DFT results

vdW-DF-C09 run on rhombohedral CdSc2S4 (R-3m) (remark: doubtful) finished: m_h* (harmonic average over directions) = 0.942 m0
r²SCAN run on In3AlP2Sb2 (Amm2) finished: m_h* (harmonic average over directions) = 0.276 m0
GGA-PBEsol run on trigonal YAl3B2N6 (P3m1), external pressure of 10 GPa finished: m_h* (harmonic average over directions) = 0.733 m0
r²SCAN+D3(BJ)-ATM run on monoclinic C26H16O2 (P21/c), under biaxial strain of +1% in the (010) plane (remark: doubtful: the cell isn't fully relaxed) finished: m_h* (harmonic average over directions) = 2.066 m0, energy relative to the unstrained structure = 0.101 meV atom⁻¹, ⟨σ_∥⟩ (tension positive) = 0.171 GPa
r²SCAN run on orthorhombic CZGS, +0.8% axial strain in the [010] direction finished: m_h* (harmonic average over directions) = 0.528 m0, energy relative to the unstrained structure = 0.270 meV atom⁻¹, applied uniaxial stress (σ > 0 for tension) = 0.821 GPa
r²SCAN run on monoclinic C12H30I4N2 (C2/m), external pressure of 6 GPa (remark: doubtful) finished: m_h* (harmonic average over directions) = 2.109 m0
rVV10 run on triclinic C32H30O8S2 (P-1), external pressure of 0.5 GPa finished: m_h* (harmonic average over directions) = 5.256 m0
r²SCAN+D3(BJ) run on triclinic C4H8N2O2Se (P-1), -3% axial strain in the [010] direction (remark: doubtful) finished: m_h* (harmonic average over directions) = 3.522 m0